First-principles data

MACE-MPA-0+D3(BJ) (machine-learned potential) gives Hf2SSe3 [#6] a shear modulus (Hill average) of 27.25 GPa, a Young's modulus (Hill average) of 65.40 GPa and a Poisson's ratio (Hill average) of 0.200.

GGA-PBEsol predicts that MgZnO2 [#115] has a shear modulus (Hill average) of 42.25 GPa and a Young's modulus (Hill average) of 114.6 GPa.

GFN1-xTB (tight binding) predicts that Ga3Al3AsP5 [#8] has a shear modulus (Hill average) of 34.85 GPa, a Young's modulus (Hill average) of 88.29 GPa, a highest zone-centre vibration of the computed cell of 395.1 cm⁻¹, an energy of mixing from GaAlAs2 and GaAlP2 in the P1 structure of -12.92 meV/atom, a Poisson's ratio (Hill average) of 0.267 and a Vickers hardness (empirical estimate) of 5.263 GPa.

PET-OMat-S (machine-learned potential) predicts that Ga4Al2N3P3 [P3m1] has a shear modulus (Hill average) of 59.41 GPa, a Young's modulus (Hill average) of 150.2 GPa, an elastic constant C11 of 184.1 GPa, an elastic constant C12 of 59.78 GPa, an elastic constant C13 of 60.93 GPa and an elastic constant C33 of 229.0 GPa.